DFT results

AlN (P63mc) with Sn on 2.78% of the Al sites (1.3×10²¹ cm⁻³), periodic array of neutral dopants, at the undoped r2SCAN lattice, no spin-orbit coupling | TASK on r2SCAN geometries (remark: not checked against measurements) | mean energy of the minority-spin Sn p level in the conduction band (above the valence band edge): 6.55 eV | bottom of the minority-spin Sn p level in the conduction band (above the valence band edge): 6.30 eV | top of the minority-spin Sn p level in the conduction band (above the valence band edge): 6.77 eV | filling of the minority-spin Sn p level in the conduction band: 0.0 % | share on Sn of the minority-spin Sn p level in the conduction band: 30 %